First-principles data

| Crystal | Space group | System | Functional | Remark | Result |
|---|---|---|---|---|---|
| zinc-blende GaP | F-43m | Cl on P's site, charge +2, no free-carrier scattering, 1e20 defects/cm³ | HSE06 (partly with r²SCAN force constants) + T-matrix and Boltzmann transport | the same calculation in r2SCAN missed its lab check on dopants that give free carriers; the defect's scattering is probably a little low | reduction of the lattice thermal conductivity at 300 K 68 %; added thermal resistivity at 300 K 18 m K/kW |
| Mo-terminated A15 Mo3Al(001) / 7 atomic planes of Ta-terminated rock-salt TaN(111) / Mo-terminated A15 Mo3Al(001) junction | - | layers given from bottom to top, coincidence supercell of 5:15:5 surface cells, strain ≤ 2.1%, close-packed directions rotated by 13° then 13° from one crystal to the next | r²SCAN + Landauer transport | this method missed its lab check on sharp joins of pure metals; an idealized interface; a lower structure may exist | specific resistance 4.07 fΩ m²; mean electron reflection probability 70.1 %; Landauer conductance per area 0.1723 ×10¹⁵ S/m² |
| Σ9 (114)[1-10] symmetric tilt grain boundary in fluorite CoSi2 | - | - | PBEsol | not checked against measurements; may include another fault beside the boundary; a lower structure may exist | grain boundary energy 1.201 J/m² |
| methylated amorphous SiO2 (a model of SiOCH), with 2.8 Si-CH3 and 1.4 OH per nm² | - | reaction Ru(tmm)(CO)3 → Ru(tmm)(CO)2* + CO (Ru(tmm)(CO)3 = tricarbonyl(trimethylenemethane)ruthenium) at a full inhibitor layer of HCOOH (bound by HCOOH + OH* → CHO2* + H2O; 1.4 per nm²), 1.45 nm² cell | r²SCAN+rVV10 | an unconfirmed saddle; one patch of a glass that a learned potential made; the slab may have a lower form | reacting Ru-O distance at the transition state 2.70 Å; reacting Ru-C distance at the transition state 2.75 Å |
| amorphous HfO$_2$ with 6.7 OH/nm² | - | reaction O-H* + Hf(NEtMe)4 → O-Hf(NEtMe)3* + HNEtMe (Hf(NEtMe)4 = tetrakis(ethylmethylamido)hafnium) at a full inhibitor layer of (dimethylamino)trimethylsilane (bound by SiMe3(NMe2) + H* → SiC3H9* + C2H7N; 2.5 per nm²), less one molecule per cell,, 1.19 nm² surface unit cell, gas-phase pressure of 10 Pa | transition-state theory on optB88-vdW//r²SCAN+rVV10 | not checked against measurements; crowded by its periodic images; one patch of a glass that a learned potential made; the top may be a constrained point on the way into the layer; with estimated vibrations | Arrhenius activation energy of the reaction from the adsorbed state (250 °C) 0.77 eV; log10 of the rate constant of the reaction from the adsorbed state in s⁻¹ (250 °C) 0.7 |
| amorphous indium gallium zinc oxide with an atomic ratio of In:Ga:Zn = 5:1:6 | - | Zn atom (bonded to 4 O; 3.44 Å from the defect) at an O vacancy holding one H (charge -1; as H on metal; the missing O was bonded to 2 In and 2 Zn; nearest metals In at 1.6 Å, In at 1.9 Å, In at 2.5 Å, Zn at 2.5 Å and Zn at 2.8 Å) | r²SCAN | such values missed their lab check; a learned potential made the glass; it may ionize in a larger cell; metals trap two of the electrons, and in HSE06 such forms are almost never as stable as charge +1; includes a lasting rearrangement of the glass; the sign means little, as η is near 1 | quadrupole coupling C_Q of ⁶⁷Zn 14.5 MHz; field-gradient asymmetry η 0.95 |
| zincblende aluminium arsenide | - | $\mathrm{Sb_{Al}}$ | HSE06 | - | zero phonon line (electron capture at charge +2) 1.13 eV; relaxation energy (electron capture at charge +2) 0.27 eV; mean phonon energy (electron capture at charge +2) 32 meV; lower bound on the Huang Rhys factor (electron capture at charge +2) 8.4; classical barrier to nonradiative capture (electron capture at charge +2) 0.70 eV; emission peak if radiative (electron capture at charge +2) 0.86 eV |
| substitutional Ga at a lattice site 1.9 Å below the ferromagnetic Co(0001) surface | - | - | BEEF-vdW on rescaled rev-vdW-DF2 geometries | the same calculation in rev-vdW-DF2 missed its lab check on pure metals | substitution energy (Ga taken from gaseous GaH3 minus 3/2 H2, Co returned to ferromagnetic solid Co) -1.47 eV; segregation energy (from the like site 4.0 Å deep, negative if this site is favored) 0.15 eV |
| nitrogen substituting for oxygen in amorphous indium gallium zinc oxide (In:Ga:Zn = 1:2:1) | - | on the O site with neighbors Ga (1.95 Å), Ga (1.98 Å), Zn (2.03 Å) and In (2.16 Å) in the pristine host | HSE06 (relaxed in HSE06) | a learned potential made the glass; not checked against measurements, and a related check on crystals missed; one site in one model | effective correlation energy U -1.02 eV |
| the gas-phase dissociation ZrCl3(NSi2H6) → ZrCl2(NSi2H6) + Cl | - | - | r²SCAN-D4//ωB97X-D3(BJ) | not checked against measurements | bond dissociation energy at 0 K 5.02 eV |
| H-terminated Si(001)-(2×1) except at the reaction site | - | reaction SiHCl3(g) → SiHCl2* + Cl* (dissociative adsorption; SiHCl2 goes to the Sn atom and Cl to the Si atom) at the two atoms of one dimer (bare Si and bare Sn), surface cell area 2.36 nm² | transition-state theory on HSE06-D3(BJ)//r²SCAN+rVV10 with a ωB97M-V cluster correction | r2SCAN+rVV10 missed its lab check on barriers | log10 of the rate of crossing the barrier in s⁻¹ (from the gas at 1 Torr, per free site, 400 °C) 0.2; log10 of the rate of crossing the barrier in s⁻¹ (from the gas at 1 Torr, per free site, 600 °C) 0.4; log10 of the rate of crossing the barrier in s⁻¹ (from the gas at 1 Torr, per free site, 800 °C) 0.6; log10 of the rate of crossing the barrier in s⁻¹ (from the gas at 1 Torr, per free site, 1000 °C) 0.8; log10 of the rate constant of crossing the barrier in s⁻¹ (from the adsorbed state, 400 °C) 7.5; log10 of the rate constant of crossing the barrier in s⁻¹ (from the adsorbed state, 600 °C) 8.4 |
| isolated neutral Cr–Xe diatomic system | - | lowest electronic state found, relative to the separated-atom limit | scalar-relativistic MP2 | not checked against measurements; less sure, as one determinant describes the pair poorly | interaction energy (0.4 Å apart) 3895.5 eV; interaction energy (1.6 Å apart) 18.38 eV; interaction energy (1.8 Å apart) 8.807 eV |
| IGZO (ZnInGaO$_4$) | R3m | $\mathrm{Sc_{In}}$, ordered model, q = 0, defect density 1e20 cm⁻³, orientational average | r²SCAN + T-matrix and Boltzmann transport | this method missed its lab check; the real, disordered material conducts heat much less well | lattice thermal conductivity at 300 K (with only the defect's mass change) 23.5 W/(m K); lattice thermal conductivity at 300 K (with only the defect's force-constant change) 24.5 W/(m K) |
| isolated neutral Li–Sr diatomic system | - | energies in the center-of-mass system, collision at zero impact parameter, lowest state found | scalar-relativistic CCSD(T) | not checked against measurements | distance of closest approach (at 3000 eV) 0.1744 Å |
| amorphous indium gallium zinc oxide with an atomic ratio of In:Ga:Zn = 3:1:2 | - | O atom (bonded to 3 In and 1 Ga; 3.74 Å from the defect) at interstitial H (charge -1; as a hydroxyl; nearest metals In at 2.3 Å, In at 2.4 Å, In at 2.4 Å, In at 2.8 Å and In at 2.9 Å) | r²SCAN | such values missed their lab check; a learned potential made the glass; it may ionize in a larger cell; metals trap two of the electrons, and in HSE06 such forms are almost never as stable as charge +1 | quadrupole coupling C_Q of ¹⁷O -2.95 MHz; field-gradient asymmetry η 0.23 |
| clean Cu(111) surface | - | surface Cu atom (bonded to 9 Cu, and to F of the adsorbate; level with the adsorbate-free surface's top heavy atom; one of 6 alike) beside reacted NF3 (split into FN (on Cu) and 2 × F (on Cu)), coverage 1.14 × 10¹⁴ cm⁻² | RPBE ΔSCF on r²SCAN+rVV10 geometries | its lab check passed, but had no case like this; other products may be lower | core-level Cu 2p3/2 binding energy (from the Fermi level, calibrated to one measured line) 932.37 eV; core-level Cu 2p3/2 binding-energy shift (relative to the substrate's own line) -0.44 eV |
| amorphous form of Ga$_2$O$_3$ | - | O atom (bonded to 3 Ga; 3.04 Å from the defect) at interstitial H (charge +1; as a hydroxyl; nearest metals Ga at 2.3 Å, Ga at 2.6 Å, Ga at 2.7 Å, Ga at 2.8 Å and Ga at 2.9 Å) | r²SCAN | such values missed their lab check; a learned potential made the glass; includes a lasting rearrangement of the glass | quadrupole coupling C_Q of ¹⁷O 5.82 MHz; field-gradient asymmetry η 0.67 |
| insertion In(CH$_3$)$_3$(g) + SiF$_2$(g) → In(SiF$_2$CH$_3$)(CH$_3$)$_2$(g) | - | - | ωB97X-D3(BJ) | - | In-C distance (reacting bond in the first reactant) 2.15 Å; In-C Mayer bond order (reacting bond in the first reactant) 1.03; Hirshfeld charge on the In in the first reactant 0.60 e |
| W(110) with 3.5×10¹⁴ Br/cm² on its terrace | - | etch step *WBr + *Br → WBr2(g) (the W is an adatom, and takes Br from the terrace), surface unit cell of 1.13 nm² | rev-vdW-DF2//r²SCAN+rVV10 | not checked against measurements; a higher saddle may lie on the way; the open-shell product is less sure | overall barrier (largest rise from any state to a later one, desorption included) 7.17 eV |
| bare Ru(0001) | - | reaction F* + SiF3* → SiF4 (ligand's removal by a reducing agent's fragment; following SiF4 → SiF3* + F*; the grafted Si is bonded to three Ru of the surface), 1.01 nm² cell | RPBE//r²SCAN+rVV10 | not checked against measurements; a higher saddle may lie on the way | overall barrier (largest rise from any state to a later one, desorption included) 0.32 eV |
| clean Si(001)-(2×1) | - | reaction AsH3(g) → AsH2* + H* (dissociative adsorption) at facing atoms of two dimer rows (bare Si and bare Si), surface cell area 2.36 nm² | HSE06-D3(BJ)//r²SCAN+rVV10 | not checked against measurements | adsorption energy before reaction (negative if bound) -1.20 eV |
| reaction 7 AlH3(N(CH3)3)(g) + TiCl4(g) → Al3Ti(s) + 4 AlH2Cl(g) + 7 N(CH3)3(g) + 13/2 H2(g) | - | - | RPBE//rev-vdW-DF2 | this method missed its lab check, putting depositions too far uphill | electronic reaction energy 0.84 eV; reaction free energy with each gas at 1 bar (200 °C) -5.68 eV; reaction free energy with each gas at 1 bar (300 °C) -6.92 eV; reaction free energy with each gas at 1 bar (400 °C) -8.15 eV |
| one Sn atom on free-standing graphene with a divacancy whose 4 rim atoms are replaced by O | - | where it lands | r²SCAN+rVV10 | this method missed its lab check | distance from the sheet's mid-plane 1.33 Å |
| hexagonal lanthanum sesquioxide | - | ($\mathrm{V_{O}}$–$\mathrm{V_{O}}$) defect complex, charge +1, spin 1/2, on the O site with 6 La at a mean 2.73 Å and the O site with 4 La at a mean 2.39 Å, about Cs symmetry, nucleus: La with 6 O at 2.33 to 2.74 Å, 6.69 Å from the atom with the most spin | r²SCAN on HSE06 geometries | - | net spin on the atom (in its Voronoi cell) 0.109 electrons |
| InAgLi$_2$ | F$\bar{4}$3m | relaxed using the r2SCAN functional | LAK | - | ballistic conductance per area (across the (001) plane) 0.780 ×10¹⁵ S/m²; ballistic conductance per area (across the (110) plane) 0.759 ×10¹⁵ S/m²; ballistic conductance per area (across the (111) plane) 0.784 ×10¹⁵ S/m² |
| splitting of adsorbed SiF$_2$I into adsorbed SiF$_2$ and one iodine adatom on the silicon-terminated (10$\bar{1}$1) plane of hexagonal MoSi$_2$ | - | - | rev-vdW-DF2 | not checked against measurements; the surface itself rearranges | reaction energy (each species adsorbed separately) -0.60 eV |
| decomposition of surface-bound CO$_2$ to surface-bound CO and oxygen adatom on Ir(211) | - | - | RPBE//rev-vdW-DF2 | not checked against measurements | reaction energy (each species adsorbed separately) -1.30 eV |
| Au$_2$Ba | P6/mmm | relaxed using the r2SCAN functional | LAK | - | product ρλ of resistivity and mean free path (constant mean free path, along a) 21.9 ×10⁻¹⁶ Ω m²; product ρλ of resistivity and mean free path (constant mean free path, along c) 39.6 ×10⁻¹⁶ Ω m²; product ρλ of resistivity and mean free path (constant mean free path, from the conductivity's mean over directions) 25.8 ×10⁻¹⁶ Ω m² |
| regular Si-N bond near the interface of Si3N4 on Si(001) | - | 0.5 Å into the Si from interface 1, total charge 0, reaction: Si-N + H2 → Si-H + H-N | HSE06 | one path at one site in one model; not checked against measurements | energy of the initial state relative to the neutral site alone and H2 in the gas 0.27 eV; energy of the transition state relative to the neutral site alone and H2 in the gas 1.72 eV; energy of the final state relative to the neutral site alone and H2 in the gas 0.10 eV |
| wurtzite AlN(0001) sandwiched between short-circuited B-terminated TiB$_2$(0001) electrodes | - | monodomain ferroelectric 8 cation layers thick, AlB$_2$-type TiB$_2$ constrained to its in-plane lattice, abrupt interfaces | RPBE on r²SCAN+rVV10 geometries | not checked against measurements | out-of-plane electric field in the film (negative if it opposes the polarization) 6.8 MV/cm |
| otherwise H-passivated Si(001)-2×1 surface with rebonded SB steps | - | reaction SiHCl3(g) → SiHCl2* + Cl* (dissociative adsorption) at two neighbouring rebonded atoms at a step's foot (bare Ge and bare Ge), surface cell area 4.73 nm² | transition-state theory on RPBE//r²SCAN+rVV10 | r2SCAN+rVV10 missed its lab check on barriers | log10 of the rate of crossing the barrier in s⁻¹ (from the gas at 1 Torr, per free site, 400 °C) -2.5; log10 of the rate of crossing the barrier in s⁻¹ (from the gas at 1 Torr, per free site, 600 °C) -1.6; log10 of the rate of crossing the barrier in s⁻¹ (from the gas at 1 Torr, per free site, 800 °C) -0.9; log10 of the rate of crossing the barrier in s⁻¹ (from the gas at 1 Torr, per free site, 1000 °C) -0.5 |
| the reaction AlH3(N(CH3)3)* → AlH3* + N(CH3)3* on Al-terminated θ-CuAl2(001) precovered with 1.1 acac per nm² | - | 1.83 nm² cell, acac: acetylacetonate | RPBE//rev-vdW-DF2 | only an estimate, as no saddle converged | activation barrier from the adsorbed reactant 0.68 eV; energy of the transition state relative to the gas-phase reactant -0.10 eV |